Simulation summary

formula & symmetry & system & theory & distance from the Au atom to its nearest neighbour, Se (charge +4) [Å] & displacement of the Au atom from the lattice site (charge +4) [Å] & distance from the Au atom to its nearest neighbour, Se (charge 0) [Å] & displacement of the Au atom from the lattice site (charge 0) [Å] & distance from the Au atom to its nearest neighbour, Se (charge -1) [Å] & displacement of the Au atom from the lattice site (charge -1) [Å] \\
\hline
orthorhombic Sb2Se3 & Pnma & Au on Sb's site, on the 4c site with 6 Se neighbours at a mean 2.95 Å & DD-RSH-CAM & 2.46 & 0.65 & 2.50 & 0.96 & 2.57 & 0.94 \\